DFT results

compound & symmetry & functional & remark & PM-phase gap of the frontier-band model within DMFT [eV] & lasting local magnetic moment from dynamical mean-field theory for the frontier bands [μB] \\
\hline
SmCrO3 & Pnma & r2SCAN+DMFT on the frontier bands at 600 K, paramagnetic & 4f levels left out; 4f moments left out & 3.91 & 3 \\